Simulation summary

Crystal	Symmetry	Case	experiment	Method	Remark	Result
MoNbSe2Te2	P-6m2	Bi-for-Te substitution, 1 of 8 replaced	-	PBEsol	doubtful: the cells may differ in a second way, such as a distortion that only some of them made, so their differences needn't come from the stated change	density of states N(E) averaged over approximately E_F ± 0.4 eV 0.602 states/eV per atom
Fe2La2P2N	C2/m	(110)-oriented surface, d_slab = 6.9 Å	-	PBEsol	-	E_surf 1.53 J/m²
Fe4Ni5 intermetallic	I4/mmm	-	-	PBEsol	-	compression modulus 211 GPa
indium gallium aluminum antimonide (InGaAl4Sb6)	Pm	Tl-for-In substitution, 1 of 4 replaced	-	HSE06	-	theoretical largest energy gap near the Fermi level 1.248 eV; theoretical HOMO-LUMO energy gap ΔE_HL 1.248 eV
indium aluminum nitride (In2AlN3)	P-3m1	(11-20)-oriented surface, d_slab = 9.4 Å	-	LDA	-	electron work function 4.86 eV
rock-salt HfN	-	-	-	MS-PBEl	-	density of states N(E) averaged over approximately E_F ± 0.4 eV 0.293 states/eV per atom
cadmium tin arsenide (CdSnAs2)	P-4m2	-	CdSnAs2 (chalcopyrite, I-42d): density = 5.72 g/cm³	r2SCAN	-	length of lattice vector a 4.276 angstrom; unit-cell edge length c 6.209 angstrom; mass per unit volume 5.572 g/cc; average nearest-neighbor distance 2.640 angstrom; average distance from Sn to its 4 nearest neighbors 2.646 angstrom
Ga2GeTe	I-42d	-	-	r2SCAN	-	directional harmonic mean hole mass ⟨1/m_h*⟩⁻¹ 0.099 m0
Ag3Al	C2/c	neutral Al-on-Ag antisite (next to 9 Ag and 3 Al), 32-atom cell, Ag-rich	-	PBEsol	doubtful	formation energy E_f 0.20 eV
Ta6Al7 intermetallic	R-3m	(10-11)-oriented surface, d_slab = 13.1 Å	-	PBEsol	-	density of states N(E) averaged over approximately E_F ± 0.2 eV 0.641 states/eV per atom
Ni9Ge2As	P4/mmm	Bi substituting for Ge, 1 in 8	-	HSEsol	doubtful: the average over energy may be far from the value at the Fermi level itself, and can even change the other way	density of states N(E) averaged over approximately E_F ± 0.4 eV 0.328 states/eV per atom
Cu2SrSiS4	I-42m	(100)-oriented surface, d_slab = 15.3 Å	-	r2SCAN	-	ionization potential 4.88 eV
cesium iridium oxide (Cs3IrO4)	I4/mmm	-	-	HSE06	doubtful	theoretical largest energy gap near the Fermi level 1.614 eV
Hf2V3Fe intermetallic	R-3m	Ta-for-Hf substitution, 1 of 8 replaced	-	optB88-vdW	doubtful: it includes the strain energy of another functional's geometry	energy of substitution -0.11 eV
tin platinum sulfide (Sn2PtS6)	C2/m	-	-	MACE-MPA-0+D3(BJ) (machine-learned potential)	-	arithmetic mean of the Voigt and Reuss shear moduli 27.57 GPa; E_VRH 69.75 GPa; ν (Hill average) 0.265
CuAlGe	F-43m	-	-	PBEsol	without LO-TO splitting	highest Γ-point phonon frequency 250 cm-1
PdGaF6	P-1	(010) surface, 3.7 Å film	-	PBEsol	-	density of states N(E) averaged over approximately E_F ± 0.2 eV 1.929 states/eV per atom
Sc6RuGa2 intermetallic	P-62m	(10-10)-oriented surface, d_slab = 6.6 Å	-	PBEsol	-	density of states N(E) averaged over approximately E_F ± 0.2 eV 1.553 states/eV per atom
ScPdP	P-62m	-	-	PBEsol	-	heat of formation -1.32 eV/atom
ordered YSc1.5In0.5N3	P2/m	-	-	r2SCAN+D3(BJ)	-	theoretical largest energy gap near the Fermi level 0.946 eV; theoretical HOMO-LUMO energy gap ΔE_HL 0.946 eV
wolframite-type VInO4	-	Te-for-In substitution, 1 of 4 replaced	-	DD-r2SCANH	doubtful	theoretical largest energy gap near the Fermi level 2.253 eV
IrPt3 intermetallic	P4/nmm	(100)-oriented surface, d_slab = 5.5 Å	-	r2SCAN	doubtful	density of states N(E) averaged over approximately E_F ± 0.2 eV 1.371 states/eV per atom
SnHgCu2S2Se2	Fmm2	Cl-for-Se substitution, with 12.5% chlorine	-	PBEsol	doubtful: the moment doesn't fit the electron count, so bands are partly filled on this k-mesh	theoretical HOMO-LUMO energy gap ΔE_HL 0.000 eV
pyrite-type RuO2	-	Rh-for-Ru substitution, 1 of 8 replaced	-	r2SCAN	-	energy of substitution 0.39 eV